DFT results

Ca2O6ScTa (space group Fm-3m, no. 225), in the unit cell of ScPb2TaO6
functional: r²SCAN
remark: doubtful
hole eff. mass (directional harmonic avg.): 1.331 mₑ

Ca5MgSTe5 (space group Cm, no. 8), (100) biaxial strain, ε = +1.5%
functional: GW (G0W0@r2SCAN)
computed E_gap: 3.2 eV

rhombohedral perovskite AlBiO3, (10-10) biaxial strain, ε = +1%
functional: GGA-PBEsol
E(ε) − E(0): 1.456 meV atom⁻¹
average in-plane normal stress (+ tensile, − compressive): 2.432 GPa

CdGePSb (space group I212121, no. 24)
functional: GGA-PBEsol
mean atomic volume: 26 Å³/atom